Simulation summary

At the RPBE on r2SCAN+rVV10 geometries level, GaS monolayer, free-standing, with one top-side S point vacancy and one Ni atom (remark: not checked against measurements) shows a through-plane migration barrier across the sheet from the deepest site of 2.77 eV.
At the rev-vdW-DF2 on r2SCAN+rVV10 geometries level, one Co atom on free-standing graphene with a divacancy whose 4 rim atoms each carry one H (remark: not checked against measurements; assumes that the spin changes freely) shows a through-plane migration barrier across the sheet from the deepest site of 1.33 eV.
At the rev-vdW-DF2 on r2SCAN+rVV10 geometries level, one V atom on free-standing monolayer 1H-WSe2 with one W vacancy (remark: not checked against measurements; leaving the opening costs more) shows a through-plane migration barrier across the sheet from the deepest site of 6.28 eV.
At the rev-vdW-DF2 on r2SCAN+rVV10 geometries level, one Ta atom on free-standing monolayer GaSe with one Se vacancy in the upper face (remark: not checked against measurements; the atom pulls one of the sheet's from its place; leaving the opening costs more) shows a through-plane migration barrier across the sheet from the deepest site of 2.01 eV.